Calculated properties

rhombohedral LuIrF6 (R-3) was studied in DFT (PBEsol), where its elastic stiffness c33 equals 41.55 GPa, its elastic stiffness c44 equals 30.71 GPa, its Voigt-Reuss-Hill Poisson ratio ν_VRH equals -0.033, its polycrystalline longitudinal sound velocity equals 2.252 km s⁻¹, its transverse sound velocity vt of the polycrystalline aggregate equals 1.617 km s⁻¹ and its Debye temperature ΘD from the average sound velocity equals 208.4 K.
Within GAM, tetragonal Ta2Cr (P4/nmm) is found to have an elastic stiffness c33 of 274.3 GPa, an elastic stiffness c44 of 84.29 GPa, a Voigt-Reuss-Hill Poisson ratio ν_VRH of 0.338, a polycrystalline longitudinal sound velocity of 4.646 km s⁻¹, a transverse sound velocity vt of the polycrystalline aggregate of 2.298 km s⁻¹ and a Debye temperature ΘD from the average sound velocity of 304.0 K.
Within DFT (PBEsol), tetragonal ScAlGa (I4/mmm) is found to have an elastic stiffness c33 of 200.4 GPa, an elastic stiffness c44 of 32.10 GPa, a direction-averaged Drude plasma frequency of 4.277 eV, a basal-plane Drude plasma energy ħω_p of 4.388 eV, a bare c-axis plasma frequency ωp,c of 4.044 eV and a ρ × λ (directional average) of 14.14 10⁻¹⁶ Ω m².
hexagonal Sc3NiAl3Si2 (P-62m) was studied in DFT (PBEsol), where its elastic stiffness c33 equals 204.9 GPa, its elastic stiffness c44 equals 109.9 GPa, its Voigt-Reuss-Hill Poisson ratio ν_VRH equals 0.203, its polycrystalline longitudinal sound velocity equals 7.740 km s⁻¹, its transverse sound velocity vt of the polycrystalline aggregate equals 4.725 km s⁻¹ and its Debye temperature ΘD from the average sound velocity equals 614.6 K.
RuNiCuAl3 (P4mm) was studied in DFT (PBEsol), where its elastic stiffness c33 equals 222.6 GPa, its elastic stiffness c44 equals 110.7 GPa, its direction-averaged Drude plasma frequency equals 5.289 eV, its basal-plane Drude plasma energy ħω_p equals 5.551 eV, its bare c-axis plasma frequency ωp,c equals 4.721 eV and its ρ × λ (directional average) equals 10.89 10⁻¹⁶ Ω m².
La2YSnN (P4/mmm) was studied in DFT (PBEsol), where its elastic stiffness c33 equals 156.0 GPa, its elastic stiffness c44 equals 53.02 GPa, its direction-averaged Drude plasma frequency equals 4.006 eV, its basal-plane Drude plasma energy ħω_p equals 3.985 eV, its bare c-axis plasma frequency ωp,c equals 4.050 eV and its ρ × λ (directional average) equals 14.70 10⁻¹⁶ Ω m².
hexagonal YScCTe (P-6m2) was studied in DFT (PBEsol), where its elastic stiffness c33 equals 182.1 GPa, its elastic stiffness c44 equals 72.25 GPa, its Voigt-Reuss-Hill Poisson ratio ν_VRH equals 0.256, its polycrystalline longitudinal sound velocity equals 5.534 km s⁻¹, its transverse sound velocity vt of the polycrystalline aggregate equals 3.168 km s⁻¹ and its Debye temperature ΘD from the average sound velocity equals 388.8 K.
Within r2SCAN+D3(BJ), trigonal TaHfMoS6 (P3m1) is found to have an elastic stiffness c33 of 47.05 GPa, an elastic stiffness c44 of 11.05 GPa and a Voigt-Reuss-Hill Poisson ratio ν_VRH of 0.257.
Within HSE06 hybrid DFT, CaMgPtGe2 (I-4m2) is found to have an elastic stiffness c33 of 179.4 GPa, an elastic stiffness c44 of 54.27 GPa, a Voigt-Reuss-Hill Poisson ratio ν_VRH of 0.263, a polycrystalline longitudinal sound velocity of 4.626 km s⁻¹, a transverse sound velocity vt of the polycrystalline aggregate of 2.623 km s⁻¹ and a Debye temperature ΘD from the average sound velocity of 323.6 K.
La2PtCuGe2 (P-6m2) was studied in DFT (PBEsol), where its elastic stiffness c33 equals 102.2 GPa, its elastic stiffness c44 equals 39.71 GPa, its direction-averaged Drude plasma frequency equals 2.943 eV, its basal-plane Drude plasma energy ħω_p equals 3.498 eV, its bare c-axis plasma frequency ωp,c equals 1.235 eV and its ρ × λ (directional average) equals 20.53 10⁻¹⁶ Ω m².
Within DFT (PBEsol), Sr3Ga2S6 (I4/mmm) is found to have an elastic stiffness c33 of 102.0 GPa, an elastic stiffness c44 of 12.87 GPa and a Voigt-Reuss-Hill Poisson ratio ν_VRH of 0.397.
tetragonal Mg4La2AlInO2 (I4/mmm) was studied in HSE06 hybrid DFT, where its elastic stiffness c33 equals 181.3 GPa, its elastic stiffness c44 equals 52.34 GPa, its Voigt-Reuss-Hill Poisson ratio ν_VRH equals 0.223, its polycrystalline longitudinal sound velocity equals 5.420 km s⁻¹, its transverse sound velocity vt of the polycrystalline aggregate equals 3.236 km s⁻¹ and its Debye temperature ΘD from the average sound velocity equals 389.7 K.